compound & system & method & remark & core-level Hf 4f7/2 binding energy (from the vacuum level of the adsorbate-free surface, calibrated to one measured line) [eV] \\
\hline
fluorinated monoclinic HfO$_{2}$(-111) surface (18.3 F/nm²) & surface Hf atom (bonded to 3 O and 4 F, and to O of the adsorbate; 2.1 Å below the adsorbate-free surface's top heavy atom) beside intact adsorbed hexafluoroacetylacetone (enol), surface coverage 0.76 nm⁻² & HSE06 ΔSCF on r²SCAN+rVV10 geometries & its lab check passed, but had no case like this; the surface is metastable, as it has a lower form; its calibration, in a metal, may not carry over; a bond of the surface opens; less sure for a transition metal in a compound & 25.06 \\